Q: What does r2SCAN on r2SCAN+rVV10 geometries give for a surface Ta atom (bonded to 5 N, and to As of the adsorbate; 0.6 Å below the adsorbate-free surface's top heavy atom; one of 2 alike) beside reacted AsH3 (split into AsH2 (on Ta) and H (on Ta)) on distorted cubic TaN(100) without adsorbates (coverage 0.65 per nm²) (remark: the thin slab distorts; the surface is metastable, as it has a lower form; other products may be lower)?
A: The Ta Bader charge (ground state) is 1.77 e and the net Bader charge of the core-ionized tantalum atom, core-hole charge included is 1.26 e.